| Formula | System | Method | Remark | Result |
|---|---|---|---|---|
| H interstitial near the SiO₂/4H-SiC(1-100) interface | 1.8 Å into the amorphous SiO2 from interface 2, bonded to 1 O at charge +1, bonded to 1 C at charge -1, Fermi level at the VBM of 4H-SiC, against H2 molecules | HISS | one site in one model; not checked against measurements | defect formation energy in charge state +1 -1.28 eV |
| CH₃CHI on Mo(110) with 8.9 preadsorbed Cl atoms per nm² | A = 1.12 nm² | RPBE//rev-vdW-DF2 | the same calculation in rev-vdW-DF2 missed its lab check on clean surfaces; the layer rearranges into a higher form than its reference, and a lower one may exist | ΔEf (vs. CH₄(g), HI(g), H₂(g)) 4.34 eV |
| an interstitial N2 molecule in amorphous Ga-Zn oxide (Ga:Zn = 1:2) | at a site beside a void where it rests at charge 0 as an N2 molecule, with N bonded to Zn at 2.33 Å, and N bonded to no metal, Fermi level at the conduction band minimum, against N2 gas | HSE06 (relaxed in HSE06) | a learned potential made the glass; not checked against measurements; without dispersion; one site in one model | formation energy in charge state 0 0.52 eV |
| CH₃CHI on Me-amd-precovered Rh(111) (2.5 Me-amd/nm²) | 1.57 nm² cell, Me-amd: N,N'-dimethylacetamidinate | rev-vdW-DF2 | this method missed its lab check on clean surfaces | ΔEf (vs. CH₄(g), HI(g), H₂(g)) 1.27 eV |
| H interstitial near the amorphous Al₂O₃/bixbyite In₂O₃(001) interface | 2.1 Å into the bixbyite In2O3 from interface 1, bonded to 1 O at charge +1, bonded to 1 In at charge -1, Fermi level at the VBM of bixbyite In2O3, against H2 molecules | r²SCAN | one site in one model; its depth differs with its charge; not checked against measurements | defect formation energy in charge state +1 -2.03 eV |
| interstitial H near the interface of Al2O3 on Ge(001) | 4.6 Å into the amorphous Al2O3 from interface 1, the upper (001) face of Ge against Al2O3, bonded to 1 O at charge +1, bonded to 2 Al at charge -1, Fermi level at the VBM of Ge, against H2 molecules | HISS | one site in one model; not checked against measurements | defect formation energy in charge state -1 3.08 eV |
| H_O in a-InSiO (In:Si = 5:1) | site-averaged, EF at the CBM, relative to ½O₂ and ½H₂ | HSE06 (relaxed in HSE06) | a learned potential made the glass; not checked against measurements | formation energy in charge state +1 2.97 eV |
| CH₂OH on Ir(100) | - | RPBE//rev-vdW-DF2 | the same calculation in rev-vdW-DF2 missed its lab check; some starts fell apart, so it may be short-lived | ΔEf (vs. CH₄(g), H₂O(g), H₂(g)) 1.40 eV |
| CH₂ adsorbed on the Si-terminated NiSi₂(111) surface precovered with 15.6 Si atoms/nm² | A = 1.15 nm² | rev-vdW-DF2 | this method missed its lab check on clean surfaces; the surface itself rearranges; an adsorbed state may be short-lived | E_f (vs. CH₄(g), H₂(g)) 0.97 eV; ΔΔE_ads vs. clean surface (positive = weaker binding) -0.09 eV |
| adsorbed SiH₂I on the Si-terminated tetragonal-phase MoSi₂(112) slab with a preadsorbed C₆H₆ coverage of 1.8 nm⁻² | A = 1.65 nm² | rev-vdW-DF2 | this method missed its lab check on clean surfaces | ΔEf (vs. SiH₄(g), HI(g), H₂(g)) -1.70 eV |
| interstitial O near the Al₂O₃/GaN(0001) interface | 5.9 Å into the GaN from interface 1, the Ga face, (0001), of GaN against Al2O3, bonded to 4 Ga at charge +2, bonded to 3 Ga + 1 N at charge 0, Fermi level at the VBM of GaN, against O2 molecules | HISS | one site in one model; includes a wider rearrangement of the stack; the defect moves or rebonds away from this site; not checked against measurements | defect formation energy in charge state +2 -2.12 eV; defect formation energy in charge state +1 -0.23 eV |
| CCHN adsorbed on CoSi₂(110) exposing both Co and Si atoms | - | rev-vdW-DF2 | this method missed its lab check | ΔEf (vs. CH₄(g), NH₃(g), H₂(g)) 2.95 eV |
| Al(acac)I adsorbed on Al/Cu-terminated θ-CuAl2(101) | acac: acetylacetonate | RPBE//rev-vdW-DF2 | the same calculation in rev-vdW-DF2 missed its lab check | ΔEf (vs. Al(s), CH₄(g), H₂O(g), HI(g), H₂(g)) 3.77 eV |
| SiH₃ adsorbed on Si-terminated PtSi(011) (axes b < a < c) precovered with 5.1 F per nm² | A = 1.58 nm² | optB88-vdW//rev-vdW-DF2 | the same calculation in rev-vdW-DF2 missed its lab check on clean surfaces | E_f (vs. SiH₄(g), H₂(g)) -0.40 eV; ΔΔE_ads vs. clean surface (positive = weaker binding) 0.51 eV |
| interstitial H near the interface of Si3N4 on the polar faces of Al0.25Ga0.75N | 5.7 Å into the amorphous Si3N4 from interface 2, the N face, (000-1), of Al0.25Ga0.75N against Si3N4, bonded to 1 N at charge +1, bonded to 1 Si at charge -1, Fermi level at the VBM of Al0.25Ga0.75N, against H2 molecules | HISS | one site in one model; not checked against measurements | defect formation energy in charge state +1 -2.75 eV |
| atomic Si adsorbed on Si-terminated tetragonal WSi2(112) precovered with 14.5 O per nm² | 1.24 nm² cell | r²SCAN+rVV10//rev-vdW-DF2 | the same calculation in rev-vdW-DF2 missed its lab check on clean surfaces; the surface itself rearranges; the layer rearranges into a lower form than its reference; may include a further rebuilding of the surface | E_f (vs. SiH₄(g), H₂(g)) -0.89 eV; ΔΔE_ads vs. clean surface (positive = weaker binding) -0.83 eV |